Simulation summary

2×1-reconstructed Si(001), otherwise H-terminated, reaction NH3(g) → NH2* + H* (dissociative adsorption) at the two atoms of one dimer (bare Si and bare Si), 2.36 nm² cell / HSE06-D3(BJ)//r2SCAN+rVV10 (remark: not checked against measurements) / adsorption energy before reaction (negative if bound) -1.43 eV / ΔE_rxn from the separated reactants to the product -2.36 eV
amorphous SiO2 with 4.1 OH per nm², etch step (*O)2SiF2 + CH2F2(g) → (*O)SiF3 + *OCH2F (CH2F2 breaking the Si-O back bond; once the site has reacted with 1 HF), at the Si that starts bonded to F at 1.57, F at 1.58, O at 1.60 and O at 1.61 Å, whose 1.61 Å bond breaks, 1.45 nm² cell / RPBE//r2SCAN+rVV10 (remark: not checked against measurements; one patch of a glass that a learned potential made; one site of one small amorphous model; the surface is metastable, as it has a lower form) / reactant adsorption energy (negative if bound) -0.06 eV / reaction energy ΔEr (product relative to isolated reactants) -0.04 eV / reaction energy at the most favourable site found (product relative to separated reactants) -0.12 eV
otherwise H-covered Si(001)-2×1, reaction SiCl4(g) → SiCl3* + Cl* (dissociative adsorption) at the two atoms of one dimer (bare Ge and bare Ge), 2.36 nm² cell / HSE06-D3(BJ)//r2SCAN+rVV10 (remark: not checked against measurements) / adsorption energy before reaction (negative if bound) -0.59 eV / ΔE_rxn from the separated reactants to the product -2.08 eV
germanium (100)-(2×1) with a single chlorine on each dimer atom, etch step Cl2(g) → Cl (on its neighbour Ge) + Cl (on the site's own Ge), with the surface's Ge-Ge (the named bond) parted (the first reaction of Cl2 near the Ge-Ge back bond of (*Ge)2GeCl2; once the site has reacted with 1 Cl2), 1.28 nm² cell / HSE06-D3(BJ)//r2SCAN+rVV10 (remark: not checked against measurements; includes the strain of a crowded layer) / adsorption energy before reaction (negative if bound) -0.23 eV / ΔE from the separated reactants to the product -2.10 eV